Simulation summary

| crystal | space group | case | theory | remark | result |
|---|---|---|---|---|---|
| 1T-HfS2 | P-3m1, trigonal | B_i center, each chemical potential set to the energy per atom of the pure element | HSE | a lower state may be missing; the guest may have taken a host atom's site; not converged with the cell's size; not checked against measurements | formation energy (EF = Eg/2) 1.20 eV; most stable charge state with the Fermi level at midgap 3 e; formation energy in the +3 charge state with the Fermi level at the valence band maximum -1.55 eV |
| interstitial B at the coincidence interface of C54 TiSi2(001) with Si-terminated 3C-SiC(111) | - | one solute atom per 0.59 nm², matched at 3:7 surface cells, rotated by 10.7°, SiC strained by 1.6% and 1%, with a the shortest axis and c the longest | GGA-PBEsol | the same calculation in r2SCAN missed its lab check; an idealized interface, with no sites tried inside the SiC; a lower, rearranged form isn't counted | Δ(2γ_int) per solute atom in the Rice-Wang model, solute on the TiSi2 fracture surface (negative = embrittling) -0.20 eV |
| free-standing ZrO2 slab (parent phase: tetragonal P42/nmc, orientation: (112), cation layers: 8) | - | orientation given for a 3.6 × 3.6 × 5.2 Å bulk cell, excess oxygen bound as peroxide, 3 O per 37 Å² cell on each surface | r2SCAN+rVV10 | not checked against measurements | surface stress f along the 5.08 Å cell axis (f > 0 for tension) -1.59 N/m; diagonal component of the surface stress tensor perpendicular to the 5.08 Å lattice vector (tension taken as positive) 2.58 N/m; shear surface stress along the 5.08 Å cell edge (absolute value) 0.01 N/m |
| amorphous-phase AlOF | - | reaction AlH* + F* + H2(g) → AlH2* + HF(g) at a top Al atom (originally bonded to 4 F and 2 O), restructured surface, 1.39 nm² supercell | r2SCAN+rVV10 | not checked against measurements; a state may be metastable; one site of one small amorphous model | reaction energy of ligand uptake 2.25 eV |
| Ir(cyclo[C(CHCH3)CHCHCHCH]) adsorbed on Ir(111) precovered with 5.8 O per nm² | - | 1.03 nm² cell | RPBE//rev-vdW-DF2 | the same calculation in rev-vdW-DF2 missed its lab check on clean surfaces | reaction energy of formation from solid iridium, gaseous CH4 and gaseous H2 8.94 eV; change in adsorption energy relative to the clean surface (positive = weaker binding) 0.35 eV |
| CHCCHCC(a) → CHCC(a) + CHC(a), IrAl(110), Al/Ir termination | - | - | optB88-vdW//rev-vdW-DF2 | not checked against measurements | ΔrE for separately adsorbed species 1.01 eV |
| dicobalt hexacarbonyl tert-butylacetylene adsorbed on bare α-quartz SiO2(0001), closed by siloxane bridges | - | coverage 0.70 × 10¹⁴ cm⁻², molecular state | r2SCAN+rVV10 | - | minimum non-bonding separation of adsorbate H from surface O 2.37 Å; maximum adsorption-induced C–C bond length change 0.010 Å |
| N(Al)3 dangling-bond defect near the Al0.25Ga0.75N(0001)/Al2O3 interface | - | 1.1 Å into the Al0.25Ga0.75N from interface 2, the N face, (000-1), of Al0.25Ga0.75N against Al2O3, total charge 0, reaction: N• + H2 → N-H + H | r²SCAN | one path at one site in one model; the H2 is bound to the site; the released atom ends up bonded, not free; a doubtful saddle; no saddle lies above both ends; not checked against measurements | reverse activation energy 0.66 eV |
| gaseous iBu⁺ | - | singlet, rearranged, cation of: isobutyl radical | ωB97X-D3(BJ) | - | ZPE 3.196 eV |
| rearranged configuration of F-bearing a-Al2O3 after HF adsorption at 1.8 molecules/nm² | - | simulation cell with a 1.11 nm² cross-section parallel to the surface | r2SCAN+rVV10 | a rebuilt layer, which a real surface needn't reach; from a provisional projection; one patch of a glass that a learned potential made | bond-averaged ICOHP before surface treatment for the surviving backbonds to F and O of a surface Al atom to which the treatment attaches 1 new F -5.55 eV; modified-surface average ICOHP of uncleaved back bonds to fluorine and oxygen, for surface aluminum bound to 1 of the introduced fluorine atoms -5.50 eV |
| clean Si0.5Ge0.5(100) with the p(2×2) buckled-dimer reconstruction | - | one impact of a neutral 25 eV Ar atom, incident along the normal, aimed at a point 0.1 Å from the highest Si atom, on a line that passes 0.10 Å from Si 0.9 Å below the top and 1.97 Å from Ge 3.1 Å below the top, slab at 0 K, depths below the host's highest atom, negative above it | r2SCAN molecular dynamics | one trajectory, not a mean | kinetic energy of the projectile at t = 1.2 fs 25.02 eV; kinetic energy of the projectile at t = 7.1 fs 24.93 eV; kinetic energy of the projectile at t = 13 fs 24.39 eV; kinetic energy of the projectile at t = 19.1 fs 22.18 eV; kinetic energy of the projectile at t = 26 fs 10.02 eV; kinetic energy of the projectile at t = 27.5 fs 6.28 eV |
| bare Cu(111) versus amorphous SiO2 with 4.1 OH per nm² | - | initial uptake of methoxo(methyl)bis(methylcyclopentadienyl)hafnium after the inhibitor (dimethylamino)trimethylsilane (100 Pa; a layer with a one-molecule gap in each cell wherever it stays), precursor at 10 Pa | transition-state theory on optB88-vdW//r2SCAN+rVV10 (no better than guessing on published processes) | r2SCAN+rVV10 missed its lab check on sticking probabilities; first steps on ideal surfaces, not a film's selectivity; one patch of a glass that a learned potential made; the limits are for a further step that takes 1 s or no time; the reference surface relaxed to a lower form; the slab has a lower form; this approach missed its lab check on selectivity; uptake on Cu(111) may be too high; uptake on SiO2 may be too high | lower estimate of log10 of the relative uptake rate, Cu(111) vs. SiO2, at T = 150 °C -5.2; lower estimate of log10 of the relative uptake rate, Cu(111) vs. SiO2, at T = 250 °C -4.8; upper bound of log_10(r_Cu(111)/r_SiO2), r = uptake rate, at 150 °C 3.0; upper bound of log_10(r_Cu(111)/r_SiO2), r = uptake rate, at 250 °C 1.8 |
| ferroelectric LiNbO3 | R3c, rhombohedral | Cl_i center | DD-RSH-CAM | this charge state isn't settled | minimum Cl–Li interatomic distance in charge state -1 2.13 Å |
| one Sb atom on free-standing monolayer 1H-MoS2 with a 21.8° tilt boundary of pentagons and heptagons, with S-S bonds | - | where it lands | r2SCAN+rVV10 | this method missed its lab check | magnitude of z relative to the sheet midplane 3.88 Å |
| reaction Al(N(CH3)2)(CH3)2* → Al(CH3)2* + N(CH3)2* on Mo(111) | - | - | optB88-vdW//rev-vdW-DF2 | the same calculation in rev-vdW-DF2 missed its lab check; only an estimate, as no saddle converged | forward activation barrier from the adsorbed reactant 0.53 eV; apparent activation barrier, referenced to the gas-phase reactant -2.91 eV |
| PH3 adsorbed on Si(111), with one CH3 on each top Si atom | - | coverage 0.87 per nm², intact | rev-vdW-DF2//r2SCAN+rVV10 | not checked against measurements | E_slab+ads − E_slab − E_ads,free -0.14 eV |
| SrAg2Si2 | I4/mmm | averaged over orientations, single crystal with fully diffuse surfaces | r2SCAN + a Boltzmann size-effect model | not checked against measurements; its bulk resistivity comes from a calculation that missed its lab check | electrical resistivity as a 5 nm thin film at 295 K 24.8 micro-ohm cm; electrical resistivity as a 10 nm thin film at 295 K 17.9 micro-ohm cm; electrical resistivity as a 20 nm thin film at 295 K 14.1 micro-ohm cm; electrical resistivity as a 50 nm thin film at 295 K 11.8 micro-ohm cm |
| polar Pca2₁ phase of Hf0.5Zr0.5O2 with 3.12 cat.% Ca and compensating vacancies on 1.56% of O sites | - | (111)-oriented film at 0% epitaxial strain, biaxial, one Zr16Hf15CaO63 special quasirandom structure, uniform switching through the t-phase | r2SCAN+rVV10 | not checked against measurements | ferroelectric switching barrier 49.5 meV per formula unit; energy of the switched state relative to the initial state, with the dopant sites unchanged 17.5 meV per formula unit; ½ΔP on switching, c-axis component 48.8 μC/cm²; spontaneous polarization Ps perpendicular to the film plane 28.4 μC/cm² |
| cyclo[CH2CH2CH2CH2CHCH] adsorbed on Co(0001) | - | - | detailed balance with unit sticking on optB88-vdW//rev-vdW-DF2 | the same calculation in rev-vdW-DF2 missed its lab check on binding energies | log10 of the desorption rate constant in s⁻¹ at 200 °C 6.8; log10 of the desorption rate constant in s⁻¹ at 300 °C 8.7; log10 of the desorption rate constant in s⁻¹ at 400 °C 9.9 |
| amorphous Ta2O5 with 4.7 OH per 100 Å² of surface | - | (dimethylamino)trimethylsilane adsorbed, cell footprint 1.27 nm² | r2SCAN+rVV10 | one patch of a glass that a learned potential made; the slab has a lower form | shortest distance from the molecule's N to the surface's Ta 2.60 Å; maximum relative elongation of the molecule's Si–N bonds on adsorption 5 %; net QTAIM (Bader) charge of the adsorbed species 0.09 e |
| amorphous In-Ga-O with In:Ga = 1:1 | - | metal with a share of the trapped electrons at interstitial H (charge -1; with two electrons trapped on metals) | HSE06 on r2SCAN geometries | such values missed their lab check; a learned potential made the glass; some sites may ionize in a larger cell; most sites include a lasting rearrangement of the glass; most sites are probably less stable than at charge +1 | ⁷¹Ga nuclear quadrupole coupling constant C_Q (mean absolute value, 6 sites with Ga in that position) 19.9 MHz; min abs(C_Q) of ⁷¹Ga for 6 sites with Ga as that atom 11.5 MHz; largest magnitude of the ⁷¹Ga quadrupole coupling constant C_Q over 6 sites where the metal is Ga 30.9 MHz; 1σ variability of the ⁷¹Ga QCC magnitude (C_Q) among 6 Ga sites 7.5 MHz |
| ordered PbZr0.5Ti0.5O3 | R3m, rhombohedral | Cu_Ti center | r²SCAN | this charge state isn't settled | Bader charge of the Cu atom in charge state +1 1.49 e; Bader charge of the Cu atom in charge state -1 1.50 e; Bader charge of the Cu atom in charge state -2 1.26 e; Bader charge of the Cu atom in charge state -3 0.72 e |
| gas-phase dissociative electron attachment e⁻ + AlCl2(OtBu) → AlCl2 + OtBu⁻ | - | - | B2GP-PLYP-D3(BJ)//ωB97X-D3(BJ) | not checked against measurements | thermochemical threshold at 0 K 3.17 eV |
| interstitial C near the interface of SiO2 on the polar faces of 4H-SiC | - | 1.0 Å into the amorphous SiO2 from interface 1, the Si face, (0001), of 4H-SiC against SiO2, bonded to 1 H + 1 O + 1 Si at charge +2, bonded to 1 O + 3 Si at charge -2 | HISS | one site in one model; shallow levels aren't counted; the defect moves or rebonds away from this site | trap charge state in equilibrium with EF at Ev of 4H-SiC 2 e; equilibrium charge state at EF = EC in 4H-SiC 0.00 e |
| cubic In2O3 | - | Na_In center, charge -1, spin 1/2, on the In site with 6 O at a mean 2.18 Å, about C1 symmetry, nucleus: In with 6 O at 2.13 to 2.25 Å, 2.22 Å from the atom with the most spin | HSE | this charge is never the stable one | indium-115 quadrupole coupling constant eQV_zz/h 190 MHz; η 0.77; N↑ − N↓ in the atom's Voronoi cell -0.007 electrons; l = 0 projected spin population in the atom's PAW sphere -0.003 electrons; site-projected net spin of p character (PAW sphere) -0.006 electrons; d-projected spin magnetization within the atom's PAW sphere -0.001 electrons |
| Al on Ru's site in amorphous Ru70Ta30 | - | mean over sites | r²SCAN | a learned potential made the glass | electrons lost by Al according to Bader charge analysis 1.82 e; V_Bader(Al) 6.0 Å3; Al magnetic moment 0.0 Bohr magnetons; NN distance around Al 2.48 Å |
| monoclinic (P21/c) Hf0.5Zr0.5O2 | - | clamped to the polar phase's (011) plane at -3% biaxial strain, in its own lowest orientation, one quasi-random Hf16Zr16O64 cell | r2SCAN+rVV10 | - | mean Bader net atomic charge on hafnium 2.73 e; mean Bader net atomic charge on zirconium 2.69 e; mean Bader net atomic charge on oxygen -1.35 e |
| an isolated pair of neutral Nb and In atoms | - | lowest electronic state found | scalar-relativistic r2SCAN | - | splitting between the two lowest-energy electron configurations found (R = 1.6 Å) 0.10 eV; splitting between the two lowest-energy electron configurations found (R = 1.8 Å) 0.10 eV; splitting between the two lowest-energy electron configurations found (R = 2 Å) 0.31 eV; splitting between the two lowest-energy electron configurations found (R = 2.2 Å) 0.46 eV; splitting between the two lowest-energy electron configurations found (R = 2.4 Å) 0.60 eV |
| Ni3Si | Pm-3m, cubic | H diffusing interstitially, over-barrier hopping only, P_H2 = 1 bar, extrapolated from the dilute limit, compound precipitation ignored | RPBE + harmonic transition-state theory on rescaled r2SCAN geometries and vibrations | not checked against measurements | log10 permeability in atoms/(m·s) at 100 °C 2.3; log10 permeability in atoms/(m·s) at 400 °C 10.1; log10 permeability in atoms/(m·s) at 800 °C 13.7 |
| bare monoclinic HfO2(-111) | - | C atom (in C4F5; bonded to 2 F and C, and to O of the surface) of reacted hexafluorobutadiene (split into C4F5 (on Hf and O) and F (on Hf)), coverage 0.76 per nm² | r2SCAN+rVV10 | other products may be lower | minimum bond distance r_min(C–F) 1.35 Å; maximum C–F bond length 1.38 Å; C-C bond distance 1.51 Å; adsorbate–substrate bond distance d(C–O) 1.33 Å; height above the topmost non-hydrogen atom of the adsorbate-free surface 1.4 Å |
| transition state of the gas-phase oxidative addition Rh(EtCp)(CO) + NH3 → RhH(EtCp)(NH2)(CO) | - | singlet reaction channel | ωB97X-D3(BJ) | - | breaking N–H bond length 1.53 Å; bond order (Mayer) of the N–H bond undergoing cleavage 0.39; distance between the Rh and N atoms of the bond being made 2.08 Å; Mayer bond index for the forming Rh-N bond 0.57; distance between the Rh and H atoms of the bond being made 1.57 Å; Mayer bond index for the forming Rh-H bond 0.58 |
| 2H-MoSe2 | - | Ti_Mo center | r2SCAN+rVV10 with HSE06 band edges | less sure for a partly filled d or f shell; this method missed its lab check | ε(-1/-2) − Ev 0.76 eV; Ec − ε(-1/-2) 0.63 eV |